| compound | symmetry | method | remark | formation energy referenced to the F-43m phases of CsLiSeO$_4$ and KLiSeO$_4$ [meV per atom] |
|---|---|---|---|---|
| CsK$_2$Li$_3$Se$_3$O$_{12}$ | Imm2, No. 44 | HSE06 | doubtful: the cell and its end members may not have kept one structure | -2.112 |
| Cs2KLi3Se3O12 | Imm2 | r²SCAN | doubtful: the cell and its end members may not have kept one structure | 0.151 |